TaCu6Al5 [No. 65] by PET-MAD-S 1.6 (machine-learned potential) => volume 13.4 Å³ per atom
CdGeO2 [No. 8] by r2SCAN+rVV10 (remark: doubtful: the cells may differ in a second way, such as a distortion that only some of them made, so their differences needn't come from the stated change) => volume 13.6 Å³ per atom